Simulation summary

Calculations on CuGaSnSeS3 (P1, no. 1) with HSE06 yield a calculated min. direct gap of 2.02 eV, a calculated band gap in the presence of spin-orbit coupling of 2.00 eV, a density of 4.38 g/cm³ and a formation energy ΔEcp relative to the most competing phases of 35 meV/atom.
Calculations on Bi4Nb10TcTeO36 (P-1, no. 2) with r2SCAN (remark: the magnetic order is undecided) yield a maximum magnetic moment on an individual atom of 1.62 Bohr magnetons, a spontaneous magnetization of 0.05 T and a lowest energy among non-FM spin configurations, referenced to FM of 0.0 meV per magnetic atom.